Computed values

Task: estimate the CCSD(T)//ωB97X-D3(BJ) result for the gas-phase DI process e⁻ + TiCl(OH)3 → 2e⁻ + TiCl(OH)2⁺ + OH (remark: not checked against measurements; some of this molecule's thresholds have a large triples correction).
Answer: thermodynamic threshold (T = 0 K) 12.47 eV

Q: What does PBEsol + non-self-consistent spin-orbit coupling on rescaled r²SCAN geometries give for a freestanding 0.82-nm-diameter nanowire oriented along the [110] direction of tungsten silicide WSi2 [I4/mmm] (18-atom W6Si12 repeat unit) (remark: partly reconstructed from the ideal cut)?
A: The density of states at the Fermi level is 0.522 states/(eV atom).

Q: What does r2SCAN meta-GGA give for an O vacancy holding one H (charge 0; as H on metal; the missing O was bonded to 1 In and 2 Ga; nearest metals Ga at 1.6 Å, Ga at 1.7 Å, In at 2.9 Å, Ga at 3.1 Å and Ga at 3.2 Å) in amorphous In-Ga-O with In:Ga = 1:2 (remark: not checked against measurements; a learned potential made the glass; this form is never the stable one in HSE06)?
A: The square root of the second central moment of the full EPR spectrum due to In, Ga and H hyperfine interactions is 145.1 mT, the second-moment width √M_2 of the full In, Ga and H ESR hyperfine envelope omitting the nucleus with the largest share of M_2 is 64.0 mT and the normalized participation ratio of the spin density (~180-atom cell) is 0.042.

Task: estimate the HSE06 hybrid DFT result for manganese on a lattice site (MnSi) in Si (lowest-energy structure taken separately for each charge).
Answer: change in charged-state formation energy at E_F = VBM, q = +1, hydrostatic ΔV/V = -1.5% 56 meV, change in charged-state formation energy at E_F = VBM, q = +1, hydrostatic ΔV/V = +1.5% -59 meV, strain-induced change in formation energy of the defect in charge state +1 with the Fermi level at the valence band maximum, most favourable orientation, (001) biaxial strain of +2% 31 meV, formation energy at -1% strain under [110] uniaxial stress relative to the unstrained crystal, charge state +1, energetically most favourable orientation, Fermi level at the valence band maximum 90 meV and formation energy at +1% strain under [110] uniaxial stress relative to the unstrained crystal, charge state +1, energetically most favourable orientation, Fermi level at the valence band maximum 11 meV

Q: What does HSE06 on r²SCAN geometries give for an extra Ru atom in amorphous Si4O5N2 (charge +1, Fermi level at mid-gap, mean over cells' lowest sites) (remark: not checked against measurements; a learned potential made the glass)?
A: The solution energy with a gas-phase Ru atom as reference is -2.36 eV.

Q: What does CCSD(T)//PBE0-D3(BJ) give for the gas-phase reaction InH3 + NH3 → InH2(NH2) + H2 (remark: not checked against measurements)?
A: The ΔH(298 K) of reaction is -13.3 kJ/mol.

Q: What does HSE06 hybrid DFT give for O-deficient site (V_O) with added F close to the a-Al2O3/a-In3GaZn2O8 interface (1.3 Å deep in a-Al2O3, measured from interface 1) (remark: one site in one model; a nearby site is lower; a lower state of another sort isn't counted; a lower structure may be missing; not checked against measurements)?
A: The reaction energy for defect passivation using F2 molecules as source or sink of atoms, Fermi level at the middle of the amorphous In3GaZn2O8 band gap (exothermic negative) is -3.76 eV and the reaction energy of passivation by HF with release of 1/2 H2, Fermi level at midgap of amorphous In3GaZn2O8 (negative = exothermic) is -0.86 eV.

Task: estimate the r²SCAN+rVV10 result for a Cl atom (bonded to Zn, and to In of the surface) of intact adsorbed ZnCl2 on clean amorphous InGaZnO4 (adsorption density 0.86 nm⁻²) (remark: one small patch, and a learned potential made the glass).
Answer: bonded Cl–Zn distance 2.38 angstrom, bond length between adsorbate Cl and surface In 2.61 angstrom and z coordinate relative to the highest non-hydrogen atom of the slab without adsorbate 0.4 angstrom

Q: What does scalar-relativistic LDA give for a single gas-phase pair of neutral Kr and Xe atoms (b = 0 trajectory on the lowest electronic state found, as a function of relative translational energy) (remark: the same calculation in r2SCAN missed its lab check on noble gases' repulsion below 80 eV)?
A: The closest-approach distance at 1000 eV is 0.695 angstrom and the closest-approach distance at 3000 eV is 0.4868 angstrom.

Q: What does transition-state theory on r²SCAN+rVV10 give for the reaction OH* + MeSH → SMe* + H2O (MeSH = methanethiol) on amorphous SiO2 with a methylated surface, used as a model of SiOCH, having 2.8 Si-CH3 and 1.4 OH per square nanometer (in-plane cell area 1.45 nm², pressure of the gas 10 Pa) (remark: this method missed its lab check on sticking probabilities; one patch of a glass that a learned potential made; the slab may have a lower form; with estimated vibrations)?
A: The log10 of the site-normalized net reaction rate in s⁻¹ at 150 °C, with competing channels neglected is -12.9, the log10 of the site-normalized net reaction rate in s⁻¹ at 250 °C, with competing channels neglected is -10.5, the log10 of the site-normalized net reaction rate in s⁻¹ at 350 °C, with competing channels neglected is -8.8 and the log10 of the site-normalized net reaction rate in s⁻¹ at 450 °C, with competing channels neglected is -7.6.

Q: What does harmonic transition-state theory on r²SCAN+rVV10//rev-vdW-DF2 give for the dissociation of adsorbed AlClI2 into adsorbed AlClI and I on the Al/Co-terminated CoAl(110) surface (remark: the same calculation in rev-vdW-DF2 missed its lab check on barriers; the slab's lower magnetic state isn't used)?
A: The log10 of the fraction of gas-phase collisions with the surface that lead to reaction at 300 °C is 0.0.

Task: estimate the HSE06 hybrid DFT result for a lithium substitutional on aluminum (LiAl) in aluminum nitride AlN.
Answer: shortest Li–N separation, defect charge +4 1.89 angstrom, distance of the Li atom from the lattice site, charge +4 1.40 angstrom, shortest Li–N separation, defect charge 0 1.88 angstrom, distance of the Li atom from the lattice site, charge 0 0.20 angstrom, shortest Li–N separation, defect charge -1 1.95 angstrom and distance of the Li atom from the lattice site, charge -1 0.17 angstrom

Q: What does r²SCAN+rVV10//rev-vdW-DF2 give for SiF3CH3 adsorbed on Mo(110) (remark: the same calculation in rev-vdW-DF2 missed its lab check on binding energies)?
A: The Gibbs adsorption energy within the harmonic approximation at 200 °C and 10 Pa is 0.67 eV, the Gibbs adsorption energy within the harmonic approximation at 300 °C and 10 Pa is 0.89 eV and the Gibbs adsorption energy within the harmonic approximation at 400 °C and 10 Pa is 1.11 eV.

Task: estimate the ωB97X-D3(BJ) result for gaseous WO2Br2⁻ (doublet, anion of: dibromodioxotungsten).
Answer: Hirshfeld charge q(W) 0.47 e, charge on each oxygen atom by Hirshfeld partitioning -0.42 e, charge on each bromine atom by Hirshfeld partitioning -0.31 e, Hirshfeld spin on W 0.79, Hirshfeld atomic spin population of each O 0.02 and Hirshfeld atomic spin population of each Br 0.09

Task: estimate the transition-state theory on r²SCAN+rVV10 result for the reaction C5H13O2Si* + H2 → C5H14O2Si + H* at a full inhibitor layer of trimethoxy(propyl)silane (bound by Si(nPr)(OMe)3 + H* → SiC5H13O2* + CH4O; 1.6 per nm²) on amorphous Ta2O5 surface with an OH density of 4.7 nm⁻² (in-plane cell area 1.27 nm², pressure of the gas 10 Pa) (remark: this method missed its lab check on layers' densities and losses; one patch of a glass that a learned potential made; the loss may only thin the layer; the slab has a lower form).
Answer: log10 of the site-normalized net reaction rate in s⁻¹ at 150 °C, with competing channels neglected -25.0, log10 of the site-normalized net reaction rate in s⁻¹ at 250 °C, with competing channels neglected -19.7, log10 of the site-normalized net reaction rate in s⁻¹ at 350 °C, with competing channels neglected -16.1 and log10 of the site-normalized net reaction rate in s⁻¹ at 450 °C, with competing channels neglected -13.5

Q: What does CCSD(T)//ωB97X-D3(BJ) give for the gas-phase dissociative electron attachment e⁻ + EtSH → CH3CH2S + H⁻ (parent molecule: ethanethiol) (remark: not checked against measurements)?
A: The thermodynamic threshold (T = 0 K) is 2.95 eV.

Task: estimate the r2SCAN meta-GGA result for P at the Σ5 (001) twist grain boundary in fcc Ir (1.35 solute atoms per nm²) (remark: this method missed its lab check).
Answer: segregation energy at the most stable site, relative to the most stable site in bulk Ir (negative = bound) -1.62 eV

Q: What does PBEsol ΔSCF on r²SCAN+rVV10 geometries give for OH-terminated amorphous HfO2 (6.7 OH nm⁻²) (remark: its lab check passed, but had no case like this; one small patch, and a learned potential made the glass; its calibration, in a metal, may not carry over)?
A: The hafnium 4f7/2 ionisation energy (interior line, approx. 6 Å below the surface, relative to vacuum, calibrated against a single measured line) is 20.19 eV.

Task: estimate the RPBE//rev-vdW-DF2 result for SiH3Cl(ads) → SiH3(ads) + Cl(ads) on Si-terminated Mo5Si3(110) (remark: not checked against measurements).
Answer: surface reaction energy ΔE, each adsorbate in its own cell -0.72 eV

Task: estimate the RPBE result for Mn substituting for Al at the metastable form of the coincidence interface of RuAl(110) with O-terminated α-quartz SiO2(0001) (one impurity atom per 1.26 nm², near-coincidence match of 10:6 surface cells, in-plane rotation 0°, misfit accommodated by straining SiO2 1.1% and -1%) (remark: not checked against measurements; an idealized interface, with no sites tried inside the SiO2; the partner has distorted; the clean interface may be only metastable; the host has moments that may be an artifact; the interface was relaxed in a higher electronic state).
Answer: minimum segregation energy over all sites, relative to a substitutional site in bulk RuAl (negative if bound) 0.18 eV

Task: estimate the HSE06 hybrid DFT result for the N_O defect in a-In-Ga-Zn-O with a cation ratio of In:Ga:Zn = 1:1:2 (site: O, original bonds: O–Zn 1.92 Å, O–Zn 1.95 Å, O–In 2.11 Å) (remark: a learned potential made the glass; not checked against measurements, and a related check on crystals missed; a single hole may be bound too weakly; one site in one model; includes a lasting rearrangement of the glass).
Answer: correlation energy U including structural relaxation -0.58 eV

Task: estimate the HSE06 hybrid DFT result for a nitrogen substitutional on oxygen (NO) in rhombohedral AlLaO3 (lowest-energy structure taken separately for each charge) (remark: rough, as the host's stress is far from linear; not checked against measurements).
Answer: change in charged-state formation energy at E_F = VBM, q = -1, hydrostatic ΔV/V = -1.5% 55 meV, change in charged-state formation energy at E_F = VBM, q = -1, hydrostatic ΔV/V = +1.5% -54 meV, ΔE_form (+2% biaxial strain, (001) plane, q = -1, E_F at VBM) -178 meV, formation energy at -1% strain under [100] uniaxial stress relative to the unstrained crystal, charge state -1, energetically most favourable orientation, Fermi level at the valence band maximum -108 meV and formation energy at +1% strain under [100] uniaxial stress relative to the unstrained crystal, charge state -1, energetically most favourable orientation, Fermi level at the valence band maximum -61 meV

Task: estimate the r²SCAN on HSE06 geometries result for a boron substitutional on silicon next to a nitrogen vacancy defect (BSi–VN) in beta-Si3N4 [P6_3/m] (charge +1, spin 1/2, on the N site with 3 Si at a mean 1.73 Å, about Cs symmetry, nucleus: B with 3 N at 1.47 to 1.50 Å, part of the defect, 3.67 Å from the atom with the most spin) (remark: this charge is never the stable one; in a test radical the isotropic part was over 25% off the all-electron value).
Answer: ¹¹B isotropic HFCC 0.16 MHz and b(¹¹B) (A∥ = a + 2b) 0.55 MHz

Task: estimate the r²SCAN+rVV10 result for the reaction [C2H5S]* + Ru(EtCp)2 → EtCp* + [C2H5S]Ru(EtCp) (Ru(EtCp)2 = bis(ethylcyclopentadienyl)ruthenium) at a full inhibitor layer of diethyl sulfide (bound by Et2S → C2H5S* + C2H5*; 2.5 per nm²) on bare Ru(0001) (1.57 nm² cell) (remark: not checked against measurements).
Answer: ΔE, separated reactants → adsorbed products 1.32 eV and reaction energy from the separated reactants to the separated products 2.51 eV

Q: What does detailed balance with unit sticking on rev-vdW-DF2 give for the Si-terminated C49-TiSi2(021) slab (cell edges a < c < b) with adsorbed CH3F (remark: this method missed its lab check on binding energies)?
A: The base-10 logarithm of the desorption rate constant in s⁻¹ at 200 °C is 12.3, the base-10 logarithm of the desorption rate constant in s⁻¹ at 300 °C is 12.5 and the base-10 logarithm of the desorption rate constant in s⁻¹ at 400 °C is 12.6.

Task: estimate the RPBE//r²SCAN+rVV10 result for the etch step (*Ge)2Ge(OH)2 + H2O(g) → (*Ge)Ge(OH)3 + *GeH (H2O breaking the Ge-Ge back bond; once the site has reacted with 1 H2O) on Si0.5Ge0.5(100)-(2×1), with one H on each dimer atom (cell area 1.22 nm²) (remark: not checked against measurements; one random arrangement of the alloy).
Answer: adsorption energy E_ads prior to reaction, with negative values for exothermic adsorption -0.19 eV and reaction energy referenced to the separated reactants 0.61 eV

Task: estimate the rev-vdW-DF2//r²SCAN+rVV10 result for adsorption structure of NbCl5 on bare, non-hydroxylated m-ZrO2(-111) (adsorbed as the whole molecule, 0.75 per square nanometre) (remark: not checked against measurements).
Answer: adsorption energy (negative if bound) -2.87 eV

Q: What does optB88-vdW//rev-vdW-DF2 give for SiH2N(CH3)2(ads) → SiHN(CH3)2(ads) + H(ads) on Si-terminated tetragonal MoSi2(112) (remark: the same calculation in rev-vdW-DF2 missed its lab check)?
A: The activation energy from the adsorbed reactant is 0.75 eV.

Task: estimate the optB88-vdW//rev-vdW-DF2 result for the reaction Mo(NH2)Br* → Mo(NH2)* + Br* on Mo/N-terminated β-Mo2N(001) (remark: the same calculation in rev-vdW-DF2 missed its lab check; the program warned about an electronic state).
Answer: activation energy from the adsorbed reactant 0.60 eV

Task: estimate the PBEsol + Landauer transport result for the Mo-terminated A15 Mo3Al(001) / 8.2 O atoms per nm² / AlMo2-terminated A15 Mo3Al(001) junction (bottom-to-top order, close-packed directions parallel) (remark: the same calculation in r2SCAN missed its lab check on sharp joins of pure metals; an idealized interface; a lower structure may exist).
Answer: resistance–area product (RA) 2.88 fΩ m², mean electron reflectance 61.5 % and areal Landauer conductance 0.2136 ×10¹⁵ S/m²

Q: What does RPBE//rev-vdW-DF2 give for cleavage of CHCHCH* into C2H2* and CH* on MnP-type RhSi(011) terminated by Si (axis convention b < a < c)?
A: The activation energy from the adsorbed reactant is 2.28 eV.

Q: What does PBE0-D3(BJ) give for the gas-phase reaction MoBr2 → MoBr + Br?
A: The reaction enthalpy for bond cleavage at 298 K is 318.0 kJ/mol and the entropy change of the reaction at 298 K and 1 bar is 110 J/(mol K).